First-principles data

the gas-phase ion-pair formation e⁻ + YCl2(OEt) → YCl(OEt)⁺ + Cl⁻ + e⁻ was studied in ωB97M-V//ωB97X-D3(BJ) (remark: not checked against measurements), where its thermochemical onset at 0 K equals 7.66 eV.
The Ge_{Ga}–V_{Ga} center in α-gallium nitride (charge +1, spin 3/2, about C1 symmetry, nucleus: Ga with 4 N at 1.93 to 1.94 Å, 3.89 Å from the atom with the most spin, mean of 3 alike) was studied in HSE (remark: the ground state is unsure; the isotropic part lacks core polarization), where its isotropic hyperfine parameter a(⁶⁹Ga) equals -34.1 MHz and its ⁶⁹Ga anisotropic hyperfine parameter b (A∥ = a + 2b) equals -0.35 MHz.